Relaxed structures from a DFT study of CH2CCHC adsorbed on Rh(100)

They can include metastable forms and reference structures, such as a clean host or a free molecule. Learned potentials proposed many of the starting structures, and made any amorphous part.

A slab (C4H3Rh80), relaxed in rev-vdW-DF2 with the first 48 atoms held:
87
Lattice="10.7803 0 0 0 10.7803 0 0 0 22.5" pbc="T T F"
Rh 0 0 6
Rh 2.695 0 6
Rh 5.39 0 6
Rh 8.085 0 6
Rh 0 2.695 6
Rh 2.695 2.695 6
Rh 5.39 2.695 6
Rh 8.085 2.695 6
Rh 0 5.39 6
Rh 2.695 5.39 6
Rh 5.39 5.39 6
Rh 8.085 5.39 6
Rh 0 8.085 6
Rh 2.695 8.085 6
Rh 5.39 8.085 6
Rh 8.085 8.085 6
Rh 1.347 1.347 7.906
Rh 4.043 1.347 7.906
Rh 6.738 1.347 7.906
Rh 9.433 1.347 7.906
Rh 1.347 4.043 7.906
Rh 4.043 4.043 7.906
Rh 6.738 4.043 7.906
Rh 9.433 4.043 7.906
Rh 1.347 6.738 7.906
Rh 4.043 6.738 7.906
Rh 6.738 6.738 7.906
Rh 9.433 6.738 7.906
Rh 1.347 9.433 7.906
Rh 4.043 9.433 7.906
Rh 6.738 9.433 7.906
Rh 9.433 9.433 7.906
Rh 0 0 9.811
Rh 2.695 0 9.811
Rh 5.39 0 9.811
Rh 8.085 0 9.811
Rh 0 2.695 9.811
Rh 2.695 2.695 9.811
Rh 5.39 2.695 9.811
Rh 8.085 2.695 9.811
Rh 0 5.39 9.811
Rh 2.695 5.39 9.811
Rh 5.39 5.39 9.811
Rh 8.085 5.39 9.811
Rh 0 8.085 9.811
Rh 2.695 8.085 9.811
Rh 5.39 8.085 9.811
Rh 8.085 8.085 9.811
Rh 1.349 1.35 11.734
Rh 4.037 1.348 11.741
Rh 9.436 1.341 11.703
Rh 6.731 1.355 11.721
Rh 1.346 4.033 11.728
Rh 4.039 4.04 11.727
Rh 9.43 4.039 11.728
Rh 6.727 4.054 11.71
Rh 1.341 6.731 11.732
Rh 4.048 6.739 11.728
Rh 6.745 6.749 11.74
Rh 9.427 6.725 11.742
Rh 1.357 9.423 11.72
Rh 4.055 9.434 11.738
Rh 9.439 9.409 11.727
Rh 6.755 9.446 11.75
Rh 0.009 5.344 13.549
Rh 2.717 8.078 13.547
Rh 5.381 0.007 13.552
Rh 2.683 2.696 13.555
Rh 5.385 2.708 13.55
Rh 8.061 2.743 13.629
Rh 2.695 5.382 13.551
Rh 5.392 5.39 13.55
Rh 8.073 5.387 13.55
Rh 0.061 8.008 13.592
Rh 5.404 8.083 13.558
Rh 8.109 8.087 13.638
Rh 0.028 10.694 13.644
Rh 2.686 10.772 13.551
Rh 8.049 0.023 13.675
Rh 10.758 2.629 13.661
C 9.347 1.573 14.612
C 9.524 10.072 15.067
C 9.291 8.675 15.349
H 10.241 8.066 15.515
C 8.999 0.529 15.556
H 8.617 8.417 16.186
H 8.408 0.684 16.468

A slab (C4H3Rh80), relaxed in rev-vdW-DF2 with the first 48 atoms held:
87
Lattice="10.7803 0 0 0 10.7803 0 0 0 22.5" pbc="T T F"
Rh 0 0 6
Rh 2.695 0 6
Rh 5.39 0 6
Rh 8.085 0 6
Rh 0 2.695 6
Rh 2.695 2.695 6
Rh 5.39 2.695 6
Rh 8.085 2.695 6
Rh 0 5.39 6
Rh 2.695 5.39 6
Rh 5.39 5.39 6
Rh 8.085 5.39 6
Rh 0 8.085 6
Rh 2.695 8.085 6
Rh 5.39 8.085 6
Rh 8.085 8.085 6
Rh 1.347 1.347 7.906
Rh 4.043 1.347 7.906
Rh 6.738 1.347 7.906
Rh 9.433 1.347 7.906
Rh 1.347 4.043 7.906
Rh 4.043 4.043 7.906
Rh 6.738 4.043 7.906
Rh 9.433 4.043 7.906
Rh 1.347 6.738 7.906
Rh 4.043 6.738 7.906
Rh 6.738 6.738 7.906
Rh 9.433 6.738 7.906
Rh 1.347 9.433 7.906
Rh 4.043 9.433 7.906
Rh 6.738 9.433 7.906
Rh 9.433 9.433 7.906
Rh 0 0 9.811
Rh 2.695 0 9.811
Rh 5.39 0 9.811
Rh 8.085 0 9.811
Rh 0 2.695 9.811
Rh 2.695 2.695 9.811
Rh 5.39 2.695 9.811
Rh 8.085 2.695 9.811
Rh 0 5.39 9.811
Rh 2.695 5.39 9.811
Rh 5.39 5.39 9.811
Rh 8.085 5.39 9.811
Rh 0 8.085 9.811
Rh 2.695 8.085 9.811
Rh 5.39 8.085 9.811
Rh 8.085 8.085 9.811
Rh 1.334 1.34 11.709
Rh 9.427 1.35 11.727
Rh 4.039 1.353 11.729
Rh 6.733 1.352 11.729
Rh 1.341 4.038 11.725
Rh 4.042 4.049 11.704
Rh 6.739 4.035 11.729
Rh 9.428 4.043 11.742
Rh 6.747 6.748 11.716
Rh 9.442 6.736 11.739
Rh 4.046 6.762 11.726
Rh 1.356 9.418 11.738
Rh 4.046 9.448 11.74
Rh 6.733 9.444 11.737
Rh 9.429 9.43 11.729
Rh 1.365 6.724 11.752
Rh 2.68 0.023 13.542
Rh 8.082 5.395 13.548
Rh 5.397 0.029 13.555
Rh 8.081 0.008 13.552
Rh 10.776 0.001 13.55
Rh 2.669 2.662 13.634
Rh 8.07 2.693 13.554
Rh 10.774 2.684 13.551
Rh 0 5.385 13.555
Rh 5.431 5.456 13.62
Rh 2.66 8.137 13.614
Rh 5.382 8.118 13.617
Rh 8.075 8.09 13.551
Rh 10.768 8.088 13.553
Rh 5.367 2.748 13.659
Rh 2.681 5.386 13.704
C 3.965 3.811 14.617
C 4.183 6.081 15.064
C 4.2 7.505 15.319
C 3.666 4.857 15.579
H 3.178 7.959 15.562
H 4.885 7.885 16.096
H 3.104 4.712 16.509

A slab (C4H3Rh80), relaxed in rev-vdW-DF2 with the first 48 atoms held:
87
Lattice="10.7803 0 0 0 10.7803 0 0 0 22.5" pbc="T T F"
Rh 0 0 6
Rh 2.695 0 6
Rh 5.39 0 6
Rh 8.085 0 6
Rh 0 2.695 6
Rh 2.695 2.695 6
Rh 5.39 2.695 6
Rh 8.085 2.695 6
Rh 0 5.39 6
Rh 2.695 5.39 6
Rh 5.39 5.39 6
Rh 8.085 5.39 6
Rh 0 8.085 6
Rh 2.695 8.085 6
Rh 5.39 8.085 6
Rh 8.085 8.085 6
Rh 1.347 1.347 7.906
Rh 4.043 1.347 7.906
Rh 6.738 1.347 7.906
Rh 9.433 1.347 7.906
Rh 1.347 4.043 7.906
Rh 4.043 4.043 7.906
Rh 6.738 4.043 7.906
Rh 9.433 4.043 7.906
Rh 1.347 6.738 7.906
Rh 4.043 6.738 7.906
Rh 6.738 6.738 7.906
Rh 9.433 6.738 7.906
Rh 1.347 9.433 7.906
Rh 4.043 9.433 7.906
Rh 6.738 9.433 7.906
Rh 9.433 9.433 7.906
Rh 0 0 9.811
Rh 2.695 0 9.811
Rh 5.39 0 9.811
Rh 8.085 0 9.811
Rh 0 2.695 9.811
Rh 2.695 2.695 9.811
Rh 5.39 2.695 9.811
Rh 8.085 2.695 9.811
Rh 0 5.39 9.811
Rh 2.695 5.39 9.811
Rh 5.39 5.39 9.811
Rh 8.085 5.39 9.811
Rh 0 8.085 9.811
Rh 2.695 8.085 9.811
Rh 5.39 8.085 9.811
Rh 8.085 8.085 9.811
Rh 4.068 1.343 11.725
Rh 1.372 1.365 11.704
Rh 1.339 4.044 11.736
Rh 4.04 4.044 11.718
Rh 6.736 4.037 11.716
Rh 9.431 4.052 11.728
Rh 1.343 6.746 11.729
Rh 4.03 6.742 11.726
Rh 6.715 6.726 11.696
Rh 9.429 6.739 11.728
Rh 4.035 9.43 11.737
Rh 6.733 9.42 11.735
Rh 9.423 9.45 11.742
Rh 6.767 1.318 11.752
Rh 9.445 1.363 11.753
Rh 1.325 9.443 11.761
Rh 2.734 0.011 13.544
Rh 2.726 2.703 13.545
Rh 5.391 2.698 13.547
Rh 8.052 2.734 13.54
Rh 5.384 5.387 13.546
Rh 8.064 5.383 13.539
Rh 5.371 8.068 13.55
Rh 0.132 0.062 13.649
Rh 0.048 2.778 13.614
Rh 0.007 5.409 13.551
Rh 2.694 5.397 13.551
Rh 8.019 8.022 13.642
Rh 2.679 8.081 13.56
Rh 5.396 10.774 13.557
Rh 10.753 8.126 13.698
Rh 8.054 0.06 13.755
C 9.326 8.749 14.816
C 9.523 0.319 15.132
C 10.418 1.371 15.421
H 9.99 2.428 15.371
C 8.966 9.886 15.61
H 0.365 1.259 16.233
H 8.365 9.797 16.522

A slab (C4H3Rh80), relaxed in rev-vdW-DF2 with the first 48 atoms held:
87
Lattice="10.7803 0 0 0 10.7803 0 0 0 22.5" pbc="T T F"
Rh 0 0 6
Rh 2.695 0 6
Rh 5.39 0 6
Rh 8.085 0 6
Rh 0 2.695 6
Rh 2.695 2.695 6
Rh 5.39 2.695 6
Rh 8.085 2.695 6
Rh 0 5.39 6
Rh 2.695 5.39 6
Rh 5.39 5.39 6
Rh 8.085 5.39 6
Rh 0 8.085 6
Rh 2.695 8.085 6
Rh 5.39 8.085 6
Rh 8.085 8.085 6
Rh 1.347 1.347 7.906
Rh 4.043 1.347 7.906
Rh 6.738 1.347 7.906
Rh 9.433 1.347 7.906
Rh 1.347 4.043 7.906
Rh 4.043 4.043 7.906
Rh 6.738 4.043 7.906
Rh 9.433 4.043 7.906
Rh 1.347 6.738 7.906
Rh 4.043 6.738 7.906
Rh 6.738 6.738 7.906
Rh 9.433 6.738 7.906
Rh 1.347 9.433 7.906
Rh 4.043 9.433 7.906
Rh 6.738 9.433 7.906
Rh 9.433 9.433 7.906
Rh 0 0 9.811
Rh 2.695 0 9.811
Rh 5.39 0 9.811
Rh 8.085 0 9.811
Rh 0 2.695 9.811
Rh 2.695 2.695 9.811
Rh 5.39 2.695 9.811
Rh 8.085 2.695 9.811
Rh 0 5.39 9.811
Rh 2.695 5.39 9.811
Rh 5.39 5.39 9.811
Rh 8.085 5.39 9.811
Rh 0 8.085 9.811
Rh 2.695 8.085 9.811
Rh 5.39 8.085 9.811
Rh 8.085 8.085 9.811
Rh 4.028 1.344 11.74
Rh 6.713 1.344 11.726
Rh 9.427 1.348 11.704
Rh 1.343 1.352 11.729
Rh 4.058 4.034 11.739
Rh 9.438 4.049 11.725
Rh 1.356 4.056 11.709
Rh 1.345 6.744 11.727
Rh 4.045 6.741 11.729
Rh 6.739 6.728 11.739
Rh 9.433 6.743 11.742
Rh 1.343 9.437 11.729
Rh 4.031 9.437 11.736
Rh 6.727 9.423 11.716
Rh 9.441 9.431 11.729
Rh 6.751 4.026 11.752
Rh 2.674 2.71 13.542
Rh 8.08 8.088 13.548
Rh 5.357 0.008 13.617
Rh 0.035 2.723 13.633
Rh 5.34 2.731 13.616
Rh 0.012 5.397 13.551
Rh 2.694 5.394 13.55
Rh 5.388 5.402 13.553
Rh 8.091 5.389 13.555
Rh 0.002 8.1 13.555
Rh 2.687 8.09 13.552
Rh 5.385 8.095 13.552
Rh 8.018 10.738 13.619
Rh 2.666 10.773 13.555
Rh 10.726 0.025 13.661
Rh 8.091 2.708 13.703
C 9.669 1.429 14.619
C 7.397 1.209 15.063
C 5.971 1.191 15.315
C 8.62 1.728 15.577
H 5.514 2.215 15.553
H 5.59 0.511 16.097
H 8.764 2.293 16.506
